## tetragonal SrBaHf2O6 (P4/mmm), [110] axis strained uniaxially by -0.5%
PET-OMAD-S (machine-learned potential) results
strain energy: 0.253 meV/atom
uniaxial tensile stress (negative in compression): -1.168 GPa

## tetragonal Li2InSb (P4/mmm), +1.6% biaxial strain parallel to (001)
PET-OMat-S (machine-learned potential) results
strain energy: 2.060 meV/atom
mean in-plane normal stress in the tension-positive convention: 0.786 GPa

## 27R-SiC, [1-100] axis strained uniaxially by +1.2%
CHGNet 0.3.0 (machine-learned potential) results
strain energy: 0.699 meV/atom
uniaxial tensile stress (negative in compression): 1.751 GPa

## tetragonal ordered In0.5Ga0.5N (P-4m2), +3% [110] uniaxial strain, lateral dimensions fixed
GFN1-xTB (tight binding) results
strain energy: 5.140 meV/atom
uniaxial tensile stress (negative in compression): 3.646 GPa